Relaxed structures from a DFT study of Al on C's site at the 30° Shockley partial in C (Fd-3m)

They can include metastable forms and reference structures, such as a clean host or a free molecule. Learned potentials proposed many of the starting structures, and made any amorphous part.

The defect in the dipole's cell (AlC575, charge -1), relaxed in r2SCAN:
576
Lattice="13.4648 -12.3769 0.6472 12.7765 12.3769 -0.4994 0 0 10.0687" pbc="T T T"
C 7.855 5.913 -0.181
C 10.813 3.85 -0.058
C 16.619 4.383 -0.071
C 12.255 5.908 -0.056
C 16.609 5.915 -0.084
C 9.329 6.424 -0.116
C 13.71 6.422 -0.05
C 18.054 6.435 -0.125
C 9.341 7.973 -0.104
C 9.402 1.782 -0.024
C 13.774 1.799 0.014
C 10.848 2.308 -0.017
C 15.21 2.32 -0.007
C 15.18 3.86 -0.041
C 12.267 4.367 -0.045
C 13.718 7.962 -0.037
C 10.814 8.488 -0.049
C 15.169 8.472 -0.045
C 10.852 10.038 -0.003
C 15.193 10.011 -0.009
C 12.328 10.55 0.026
C 8.117 -0.293 0.134
C 12.397 -0.262 0.086
C 9.508 0.237 0.076
C 13.828 0.255 0.068
C 8.142 -1.853 0.207
C 6.735 -3.94 0.313
C 6.735 -2.454 0.304
C 19.827 -2.325 0.348
C 5.279 -4.427 0.375
C 19.819 -3.872 0.367
C 21.32 -1.993 0.5
C 3.852 -1.859 0.467
C 3.887 -0.281 0.558
C 2.508 0.251 0.621
C 2.631 1.815 0.74
C 25.883 -0.257 0.76
Al 21.472 -0.227 0.805
C 24.467 0.277 0.794
C 4.13 2.315 0.803
C 4.16 3.86 0.862
C 21.668 2.388 1.012
C 21.681 3.911 1.013
C 5.642 4.355 0.976
C 7.118 6.438 1.042
C 8.607 3.84 1.137
C 18.784 4.42 1.119
C 18.78 5.936 1.11
C 6.027 -0.436 1.201
C 7.184 1.744 1.154
C 20.198 1.926 1.163
C 8.639 2.293 1.186
C 17.371 2.343 1.214
C 13.002 3.854 1.225
C 17.349 3.881 1.178
C 10.071 4.363 1.176
C 14.448 4.371 1.217
C 10.062 5.909 1.164
C 14.437 5.908 1.205
C 11.525 6.424 1.195
C 15.884 6.423 1.187
C 11.536 7.97 1.211
C 15.888 7.955 1.194
C 13 8.481 1.23
C 14.572 -0.257 1.336
C 11.657 0.251 1.335
C 15.999 0.265 1.315
C 11.593 1.794 1.267
C 15.944 1.811 1.256
C 13.035 2.312 1.26
C 13.035 10.025 1.272
C 14.493 10.538 1.276
C 11.751 -10.532 1.383
C 13.209 -10.024 1.385
C 13.242 -8.481 1.429
C 14.703 -7.974 1.446
C 13.234 -3.859 1.442
C 13.199 -2.319 1.409
C 10.288 -1.815 1.419
C 14.641 -1.801 1.401
C 10.227 -0.272 1.361
C 18.817 -0.197 1.365
C 7.348 0.202 1.351
C 10.352 -7.956 1.473
C 10.354 -6.425 1.482
C 14.712 -6.431 1.465
C 11.801 -5.911 1.461
C 16.174 -5.923 1.496
C 11.788 -4.374 1.452
C 16.164 -4.376 1.487
C 8.886 -3.881 1.497
C 17.623 -3.859 1.525
C 8.861 -2.344 1.465
C 17.592 -2.31 1.481
C 19.042 -1.762 1.511
C 19.114 -6.459 1.617
C 7.455 -5.932 1.563
C 7.45 -4.414 1.558
C 6.009 -1.908 1.55
C 20.05 0.495 1.618
C 20.586 -4.378 1.682
C 4.556 -3.915 1.658
C 4.573 -2.392 1.671
C 22.079 -3.885 1.797
C 22.092 -2.34 1.825
C 4.74 0.213 1.792
C 23.603 -1.807 1.909
C 1.789 -0.27 1.861
C 0.373 0.261 1.898
C 23.757 -0.225 2.067
C 4.866 1.764 2.057
C 22.429 0.386 2.244
C 22.406 1.894 2.239
C 6.386 2.246 2.302
C 6.385 3.821 2.284
C 20.956 4.434 2.3
C 7.856 5.914 2.337
C 19.489 2.488 2.394
C 19.493 3.961 2.373
C 7.858 4.352 2.355
C 16.62 4.384 2.447
C 16.61 5.916 2.434
C 9.328 6.425 2.405
C 18.055 6.436 2.393
C 9.339 7.975 2.419
C 9.394 1.78 2.496
C 13.776 1.8 2.532
C 18.077 1.859 2.482
C 10.845 2.306 2.501
C 15.21 2.321 2.511
C 10.812 3.849 2.459
C 15.18 3.861 2.477
C 12.266 4.366 2.472
C 12.256 5.909 2.461
C 13.711 6.422 2.466
C 13.72 7.963 2.479
C 10.813 8.488 2.469
C 15.174 8.474 2.471
C 10.847 10.036 2.515
C 15.207 10.016 2.505
C 12.327 10.548 2.547
C 13.917 -10.548 2.629
C 12.403 -0.262 2.603
C 16.693 -0.245 2.614
C 9.469 0.239 2.607
C 13.833 0.256 2.586
C 18.063 0.282 2.57
C 11.059 -9.989 2.681
C 15.388 -10.035 2.654
C 11.079 -8.463 2.712
C 15.425 -8.492 2.705
C 12.525 -7.958 2.701
C 12.531 -6.422 2.716
C 13.983 -5.913 2.719
C 9.617 -4.385 2.744
C 13.97 -4.373 2.711
C 11.057 -3.863 2.711
C 15.421 -3.86 2.723
C 11.025 -2.325 2.679
C 15.383 -2.319 2.687
C 8.119 -1.835 2.728
C 12.46 -1.805 2.656
C 16.824 -1.793 2.695
C 8.025 -0.301 2.661
C 16.899 -7.99 2.754
C 8.183 -6.431 2.799
C 16.91 -6.438 2.773
C 9.628 -5.914 2.755
C 18.381 -5.927 2.839
C 18.377 -4.364 2.823
C 6.716 -3.897 2.835
C 6.702 -2.353 2.824
C 5.276 -4.417 2.894
C 19.854 -3.833 2.888
C 19.851 -2.256 2.866
C 3.887 -1.858 2.981
C 21.387 -1.763 3.087
C 3.994 -0.301 3.063
C 2.557 0.246 3.121
C 20.231 0.461 3.196
C 25.891 -0.261 3.296
C 21.579 -0.181 3.343
C 24.485 0.267 3.332
C 2.644 1.811 3.252
C 4.137 2.309 3.315
C 4.165 3.86 3.376
C 21.676 2.426 3.512
C 21.683 3.933 3.534
C 5.645 4.356 3.491
C 20.243 1.934 3.567
C 18.777 5.941 3.64
C 7.12 6.444 3.557
C 7.162 1.736 3.681
C 8.632 2.287 3.705
C 17.364 2.347 3.739
C 8.604 3.837 3.654
C 13.003 3.853 3.742
C 17.345 3.885 3.704
C 10.07 4.36 3.694
C 14.448 4.371 3.734
C 18.781 4.428 3.651
C 10.062 5.907 3.68
C 14.436 5.908 3.722
C 11.526 6.422 3.712
C 15.883 6.423 3.704
C 11.538 7.968 3.727
C 15.887 7.953 3.713
C 13.002 8.478 3.746
C 18.939 -0.198 3.789
C 11.661 0.251 3.844
C 15.982 0.265 3.849
C 11.595 1.794 3.783
C 15.939 1.813 3.782
C 13.036 2.313 3.777
C 13.039 10.021 3.786
C 14.499 10.537 3.789
C 11.758 -10.535 3.908
C 13.211 -10.023 3.907
C 13.243 -8.48 3.948
C 13.198 -2.319 3.929
C 10.29 -1.815 3.93
C 14.637 -1.801 3.923
C 10.234 -0.271 3.869
C 14.563 -0.257 3.868
C 7.272 0.201 3.936
C 14.704 -7.972 3.964
C 10.354 -7.947 3.991
C 10.356 -6.42 4.001
C 14.713 -6.428 3.983
C 11.802 -5.909 3.98
C 16.177 -5.918 4.013
C 11.788 -4.373 3.971
C 16.168 -4.37 4.003
C 8.887 -3.88 4.009
C 13.233 -3.859 3.96
C 17.632 -3.847 4.041
C 8.863 -2.344 3.977
C 17.601 -2.295 3.996
C 19.071 -1.739 4.019
C 19.118 -6.454 4.133
C 7.454 -5.93 4.074
C 7.45 -4.413 4.065
C 20.592 -4.363 4.197
C 4.552 -3.918 4.18
C 4.563 -2.399 4.207
C 5.984 -1.905 4.16
C 22.074 -3.866 4.306
C 22.102 -2.309 4.359
C 23.601 -1.812 4.432
C 1.806 -0.272 4.369
C 4.663 0.219 4.375
C 0.392 0.257 4.404
C 5.973 -0.433 4.523
C 23.699 -0.246 4.567
C 22.242 0.302 4.642
C 4.846 1.774 4.586
C 22.353 1.865 4.723
C 6.379 2.258 4.822
C 6.382 3.825 4.802
C 20.959 4.43 4.817
C 19.532 2.365 4.892
C 19.516 3.908 4.881
C 7.858 4.353 4.87
C 7.856 5.916 4.852
C 9.328 6.426 4.916
C 18.052 6.438 4.912
C 9.34 7.98 4.929
C 9.403 1.781 5.01
C 18.113 1.836 4.986
C 10.849 2.307 5.017
C 15.207 2.322 5.031
C 10.814 3.848 4.975
C 15.178 3.861 4.996
C 12.267 4.366 4.989
C 16.617 4.386 4.966
C 12.256 5.907 4.977
C 16.608 5.916 4.953
C 13.711 6.421 4.984
C 13.719 7.96 4.996
C 10.817 8.485 4.982
C 15.17 8.471 4.989
C 10.857 10.029 5.03
C 15.195 10.009 5.024
C 13.925 -10.549 5.143
C 12.395 -0.262 5.124
C 16.76 -0.243 5.107
C 9.509 0.237 5.111
C 13.825 0.256 5.107
C 18.202 0.298 5.056
C 13.773 1.8 5.051
C 12.333 10.544 5.058
C 11.04 -10.016 5.192
C 15.394 -10.036 5.168
C 11.067 -8.474 5.228
C 15.428 -8.492 5.22
C 12.521 -7.965 5.217
C 12.528 -6.425 5.233
C 13.983 -5.914 5.236
C 13.971 -4.372 5.228
C 11.054 -3.863 5.229
C 15.425 -3.857 5.24
C 11.022 -2.324 5.197
C 15.39 -2.314 5.202
C 8.142 -1.853 5.241
C 12.457 -1.805 5.175
C 16.84 -1.787 5.208
C 8.117 -0.293 5.168
C 16.901 -7.99 5.27
C 8.179 -6.427 5.318
C 16.912 -6.437 5.289
C 9.626 -5.913 5.273
C 9.615 -4.383 5.262
C 18.379 -4.361 5.339
C 6.735 -3.938 5.348
C 6.735 -2.453 5.338
C 18.382 -5.926 5.355
C 5.278 -4.425 5.412
C 19.853 -3.83 5.406
C 19.851 -2.251 5.389
C 3.854 -1.86 5.501
C 21.377 -1.771 5.621
C 3.892 -0.282 5.592
C 2.515 0.25 5.654
C 25.891 -0.264 5.788
C 24.471 0.264 5.821
C 2.635 1.815 5.774
C 4.133 2.316 5.837
C 21.509 -0.214 5.888
C 4.163 3.862 5.896
C 21.67 2.397 6.029
C 21.681 3.92 6.047
C 5.644 4.356 6.009
C 18.78 5.936 6.148
C 7.12 6.441 6.072
C 6.028 -0.436 6.236
C 7.184 1.743 6.188
C 20.231 1.911 6.158
C 8.639 2.293 6.22
C 17.376 2.342 6.248
C 8.607 3.839 6.17
C 17.35 3.88 6.213
C 10.071 4.36 6.208
C 18.786 4.418 6.155
C 10.064 5.904 6.193
C 14.437 5.908 6.24
C 11.527 6.421 6.228
C 15.884 6.424 6.222
C 11.539 7.965 6.243
C 15.888 7.955 6.229
C 11.593 1.793 6.302
C 15.948 1.811 6.291
C 13.035 2.313 6.296
C 13.002 3.854 6.26
C 14.448 4.371 6.252
C 13.003 8.478 6.263
C 13.039 10.02 6.304
C 14.497 10.536 6.308
C 11.756 -10.541 6.415
C 13.213 -10.027 6.418
C 13.2 -2.318 6.444
C 14.642 -1.801 6.437
C 10.227 -0.272 6.396
C 14.577 -0.257 6.374
C 18.892 -0.206 6.359
C 7.348 0.202 6.385
C 11.657 0.251 6.37
C 16.008 0.266 6.351
C 13.242 -8.484 6.463
C 10.352 -7.955 6.507
C 14.704 -7.974 6.48
C 10.354 -6.423 6.517
C 14.713 -6.43 6.499
C 11.801 -5.911 6.496
C 16.177 -5.92 6.53
C 11.788 -4.374 6.487
C 16.167 -4.372 6.52
C 8.886 -3.879 6.532
C 13.234 -3.859 6.477
C 8.861 -2.344 6.5
C 17.599 -2.301 6.513
C 10.287 -1.815 6.454
C 19.057 -1.752 6.544
C 20.217 0.434 6.494
C 19.118 -6.455 6.65
C 7.454 -5.929 6.599
C 7.449 -4.412 6.593
C 17.63 -3.85 6.558
C 6.01 -1.908 6.585
C 20.595 -4.369 6.711
C 4.556 -3.914 6.693
C 4.573 -2.392 6.706
C 22.08 -3.878 6.818
C 4.741 0.213 6.827
C 22.113 -2.33 6.871
C 23.618 -1.824 6.939
C 1.796 -0.271 6.89
C 0.385 0.257 6.922
C 23.754 -0.258 7.052
C 22.364 0.272 7.085
C 4.867 1.764 7.091
C 22.394 1.859 7.219
C 6.386 2.245 7.336
C 6.385 3.819 7.318
C 20.959 4.432 7.33
C 19.508 2.45 7.411
C 19.503 3.939 7.398
C 7.858 4.35 7.387
C 7.856 5.91 7.368
C 9.331 6.416 7.428
C 18.056 6.435 7.428
C 9.344 7.956 7.439
C 9.394 1.78 7.53
C 18.1 1.848 7.508
C 10.845 2.306 7.536
C 15.214 2.32 7.546
C 10.812 3.848 7.493
C 15.182 3.86 7.511
C 12.266 4.366 7.507
C 16.622 4.382 7.482
C 12.256 5.908 7.495
C 16.61 5.915 7.469
C 13.711 6.422 7.501
C 13.72 7.963 7.514
C 10.817 8.48 7.499
C 15.175 8.474 7.506
C 10.855 10.025 7.549
C 15.207 10.015 7.54
C 12.405 -0.262 7.638
C 16.733 -0.244 7.635
C 9.469 0.239 7.642
C 13.837 0.256 7.62
C 18.131 0.285 7.583
C 13.778 1.8 7.566
C 12.332 10.543 7.576
C 13.922 -10.55 7.66
C 11.055 -10.015 7.701
C 15.391 -10.036 7.686
C 11.073 -8.474 7.742
C 15.426 -8.493 7.738
C 12.523 -7.965 7.733
C 12.529 -6.425 7.749
C 13.97 -4.373 7.744
C 11.057 -3.863 7.746
C 11.026 -2.325 7.714
C 15.388 -2.316 7.719
C 12.461 -1.805 7.691
C 16.835 -1.791 7.727
C 8.025 -0.301 7.696
C 16.9 -7.99 7.787
C 8.182 -6.432 7.832
C 16.911 -6.439 7.806
C 9.628 -5.914 7.788
C 13.983 -5.914 7.752
C 9.617 -4.385 7.778
C 15.423 -3.859 7.756
C 8.119 -1.834 7.763
C 18.381 -5.929 7.871
C 5.276 -4.418 7.929
C 18.379 -4.366 7.854
C 6.716 -3.896 7.87
C 19.856 -3.841 7.919
C 6.701 -2.352 7.86
C 19.862 -2.268 7.9
C 3.887 -1.858 8.016
C 21.41 -1.794 8.116
C 3.993 -0.301 8.098
C 2.556 0.245 8.154
C 20.296 0.425 8.207
C 25.897 -0.264 8.302
C 21.634 -0.216 8.291
C 24.5 0.261 8.332
C 2.643 1.81 8.285
C 4.136 2.307 8.349
C 4.164 3.857 8.41
C 21.686 2.409 8.52
C 5.643 4.352 8.524
C 20.267 1.899 8.586
C 21.686 3.923 8.555
C 7.117 6.434 8.588
C 7.161 1.736 8.715
C 8.632 2.287 8.74
C 8.603 3.837 8.689
C 17.35 3.879 8.735
C 10.069 4.36 8.728
C 18.787 4.414 8.68
C 10.062 5.906 8.713
C 18.781 5.934 8.67
C 11.526 6.422 8.747
C 15.883 6.422 8.739
C 15.886 7.953 8.748
C 18.984 -0.216 8.82
C 11.595 1.794 8.817
C 15.947 1.81 8.812
C 13.036 2.313 8.811
C 17.375 2.34 8.77
C 13.003 3.854 8.776
C 14.448 4.37 8.768
C 14.436 5.908 8.757
C 11.538 7.967 8.762
C 13.001 8.48 8.781
C 13.038 10.024 8.82
C 14.497 10.538 8.824
C 11.763 -10.541 8.932
C 13.213 -10.025 8.935
C 10.234 -0.271 8.903
C 14.574 -0.257 8.896
C 11.661 0.251 8.878
C 16.001 0.264 8.874
C 13.242 -8.482 8.98
C 10.355 -7.952 9.021
C 14.703 -7.973 8.997
C 10.356 -6.423 9.033
C 14.713 -6.43 9.016
C 11.802 -5.91 9.013
C 16.175 -5.921 9.046
C 11.789 -4.374 9.004
C 16.167 -4.372 9.036
C 8.887 -3.881 9.043
C 13.234 -3.859 8.994
C 8.863 -2.344 9.011
C 13.2 -2.318 8.962
C 17.604 -2.301 9.026
C 10.289 -1.815 8.965
C 14.641 -1.801 8.955
C 7.271 0.201 8.97
C 7.456 -5.933 9.107
C 7.45 -4.415 9.1
C 17.63 -3.855 9.074
C 19.076 -1.764 9.053
C 19.114 -6.462 9.166
C 20.587 -4.384 9.226
C 4.552 -3.918 9.215
C 4.562 -2.399 9.242
C 5.984 -1.905 9.195
C 22.085 -3.907 9.314
C 22.1 -2.386 9.368
C 1.8 -0.271 9.401
C 4.661 0.219 9.411
C 0.383 0.259 9.434
C 23.604 -1.824 9.458
C 22.403 0.354 9.461
C 5.971 -0.433 9.559
C 23.746 -0.243 9.553
C 4.844 1.774 9.621
C 22.389 1.862 9.714
C 6.381 3.824 9.837
C 20.962 4.417 9.848
C 6.378 2.257 9.857
C 19.535 2.351 9.933
C 19.521 3.896 9.911
C 7.857 4.352 9.906
C 18.115 1.831 10.02
C 16.763 -0.247 10.135
C 18.204 0.297 10.097
C 13.921 -10.549 10.176
C 11.05 -10.004 10.218
C 15.39 -10.038 10.202
C 11.022 -2.325 10.231
C 15.391 -2.315 10.235
C 12.458 -1.805 10.208
C 16.842 -1.791 10.24
C 11.073 -8.47 10.259
C 15.425 -8.495 10.254
C 12.523 -7.962 10.25
C 16.897 -7.995 10.304
C 8.181 -6.434 10.349
C 12.53 -6.424 10.266
C 16.907 -6.446 10.323
C 9.627 -5.917 10.306
C 13.983 -5.913 10.27
C 9.615 -4.385 10.295
C 13.971 -4.372 10.262
C 11.055 -3.864 10.263
C 15.425 -3.858 10.273
C 18.371 -5.941 10.389
C 18.365 -4.389 10.372
